First-principles data

MACE-MPA-0 (machine-learned potential) run on tetragonal Ca2PdH4 (I4/mmm, No. 139), neutral V_Ca center, 35-atom supercell, referenced to the pure elements finished: ΔEf = 4.5 eV
DFT (r2SCAN) run on layered LiRhO2 (R-3m, No. 166), neutral Rh_Li center, 28-atom supercell, referenced to the pure elements finished: ΔEf = 5.8 eV
DFT (PBEsol) run on Y4AuAg3 (P4/mmm), neutral Y interstitial, 32-atom cell, from the pure elements finished: ΔEf = 3.4 eV
r²SCAN+D3(BJ) run on triclinic GaAl5N3As3 (P1, No. 1), neutral V_Al center (next to 5 As), 24-atom supercell, referenced to the pure elements (remark: doubtful: it includes the strain energy of another functional's geometry) finished: ΔEf = 0.6 eV
DFT (r2SCAN) run on tetragonal Y3Sc2InN6 (P4mm, No. 99), neutral Sc_Y center (site 1 of 3), 48-atom supercell, referenced to the pure elements finished: ΔEf = -0.3 eV
DFT (r2SCAN) run on Fe7Co (I4/mmm), neutral Co vacancy, 32-atom cell, Co-rich finished: ΔEf = 2.8 eV
hybrid DFT (HSE06) run on VNbO4 (C2/c), neutral V vacancy, 24-atom cell, from the pure elements finished: ΔEf = 6.0 eV
r²SCAN+SOC run on trigonal Ta4Nb2C3 (P31m, No. 157), neutral Ta_Nb center, 27-atom supercell, referenced to the pure elements (remark: doubtful: it includes the strain energy of another functional's geometry) finished: ΔEf = -0.2 eV
DFT (r2SCAN) run on cubic Sr4TaTi3O12 (Im-3m, No. 229), neutral V_O center (next to 1 Ta and 1 Ti), 40-atom supercell, referenced to the pure elements finished: ΔEf = 6.7 eV
vdW-DF-C09 run on Zr2CS MAX phase (P63/mmc, No. 194), neutral V_Zr center, 32-atom supercell, referenced to the pure elements (remark: doubtful: it includes the strain energy of another functional's geometry) finished: ΔEf = 5.3 eV
MACE-MPA-0 (machine-learned potential) run on tetragonal Y2ScAs2 (P4/mbm, No. 127), neutral As_i center, 30-atom supercell, referenced to the pure elements finished: ΔEf = -1.1 eV
DFT (PBEsol) run on rhombohedral Pt4Ag (R-3m, No. 166), neutral V_Ag center, Ag-rich case, periodic cell with 35 atoms finished: ΔEf = 1.1 eV
hybrid DFT (HSE06) run on orthorhombic Au14CuGe (Amm2, No. 38), neutral V_Au center (site 4 of 7), 32-atom supercell, referenced to the pure elements (remark: doubtful: it includes the strain energy of another functional's geometry) finished: ΔEf = 0.4 eV
PET-OMAD-S (machine-learned potential) run on tetragonal In4GeS3 (I4/mmm, No. 139), neutral V_In center (next to 2 Ge and 4 S), 32-atom supercell, referenced to the pure elements finished: ΔEf = 1.2 eV
r²SCAN+rVV10 run on hexagonal Li2IrSi3 (P63/mmc, No. 194), neutral Si_Li center, 36-atom supercell, referenced to the pure elements finished: ΔEf = 2.0 eV
MACE-MPA-0 (machine-learned potential) run on tetragonal Sn2HgS3 (I4/mmm, No. 139), neutral Sn_S center (next to 4 Hg and 2 Sn), 30-atom supercell, referenced to the pure elements finished: ΔEf = -0.6 eV
PET-OMAD-S+D3(BJ) (machine-learned potential) run on In6GaAs2Sb5 (Cm), neutral Sb vacancy (site 5 of 5), 42-atom cell, from the pure elements finished: ΔEf = 1.7 eV
hybrid DFT (HSE06) run on orthorhombic TiRu3P2 (Pmc21, No. 26), neutral Ru_P center (next to 8 Ru and 1 Ti), 24-atom supercell, referenced to the pure elements (remark: doubtful: it includes the strain energy of another functional's geometry) finished: ΔEf = 4.0 eV
DFT (PBEsol) run on orthorhombic RbPS3 (Immm, No. 71), neutral V_S center (3-fold site), 40-atom supercell, referenced to the pure elements finished: ΔEf = 0.9 eV
DFT (LDA) run on monoclinic ordered In0.125Ga0.875P0.625As0.375 (Pm, No. 6), neutral V_Ga center (site 6 of 7), 32-atom supercell, referenced to the pure elements (remark: doubtful: it includes the strain energy of another functional's geometry) finished: ΔEf = 4.1 eV
MACE-MPA-0 (machine-learned potential) run on CrB2 (P63/mmc), neutral Cr vacancy, 48-atom cell, Cr-rich finished: ΔEf = 3.5 eV
DFT (PBEsol) run on monoclinic InAl5As5Sb (Cm, No. 8), neutral V_As center (site 2 of 5), 36-atom supercell, referenced to the pure elements (remark: doubtful) finished: ΔEf = 3.1 eV
hybrid DFT (HSE06) run on CaYRhPd (F-43m), neutral Pd-on-Ca antisite, 32-atom cell, from the pure elements (remark: doubtful: it includes the strain energy of another functional's geometry) finished: ΔEf = 0.4 eV
DFT (PBEsol) run on tetragonal Zr3Nb3C2N4 (P4mm, No. 99), neutral Nb_Zr center (site 1 of 3), 48-atom supercell, referenced to the pure elements finished: ΔEf = 1.5 eV